a 3-atom Zn cluster on bare TiN(111), ending in Ti, lowest form found, unreacted with the surface
functional: DFT (PBEsol)
remark: the same calculation in r2SCAN+rVV10 missed its lab check; the program warned about an electronic state; the slab's magnetism may be an artefact
single-atom removal energy, referenced to an isolated adatom on the surface: 0.22 eV

a 3-atom Ti cluster on α-cristobalite SiO2(101) with 4.9 single silanols per nm², lowest form found, unreacted with the surface
functional: rev-vdW-DF2
remark: the same calculation in r2SCAN+rVV10 missed its lab check; may include a change of the surface itself; an atom lies within the surface; rests on an intact structure that is metastable against reacting with the surface; the flat form isn't level
single-atom removal energy, referenced to an isolated adatom on the surface: 1.64 eV

a 6-atom Rh cluster on bare cubic TaN(100), distorted, lowest form found, unreacted with the surface
functional: DFT (PBEsol)
remark: the same calculation in r2SCAN+rVV10 missed its lab check; a larger cell may hold a lower, longer shape; rests on an intact structure that is metastable against reacting with the surface; a soft, vacancy-free slab, unlike the real crystal
single-atom removal energy, referenced to an isolated adatom on the surface: 0.79 eV

5-atom Cu cluster on Ru(0001), with a full layer of H in fcc hollows, most stable structure located, not reacted with the substrate
functional: RPBE
remark: the same calculation in r2SCAN+rVV10 missed its lab check; rests on an intact structure that is metastable against reacting with the surface
single-atom removal energy, referenced to an isolated adatom on the surface: 0.40 eV
fragmentation energy into adsorbed clusters of 3 and 2 atoms: 0.76 eV